r2SCAN predicts that Eu2O7Ru2 [Fd-3m, #227] has an ε_2 at 3 eV excluding the intraband (Drude) term of 5.6 and an ε_2 at 5 eV excluding the intraband (Drude) term of 5.1.
r2SCAN predicts that RhSn4 [Ccce, #68] has an ε_2 at 3 eV excluding the intraband (Drude) term of 20 and an ε_2 at 5 eV excluding the intraband (Drude) term of 7.0.
r2SCAN predicts that C4Fe5Sc2 [Fmmm, #69] has an ε_2 at 0.5 eV excluding the intraband (Drude) term of 41, an ε_2 at 0.75 eV excluding the intraband (Drude) term of 29, an ε_2 at 1 eV excluding the intraband (Drude) term of 27, an ε_2 at 1.25 eV excluding the intraband (Drude) term of 22, an ε_2 at 1.5 eV excluding the intraband (Drude) term of 22 and an ε_2 at 2 eV excluding the intraband (Drude) term of 22.
r2SCAN gives YbCN3H3 [P63/m] an ε_2 at 3 eV excluding the intraband (Drude) term of 0.97 and an ε_2 at 5 eV excluding the intraband (Drude) term of 0.90.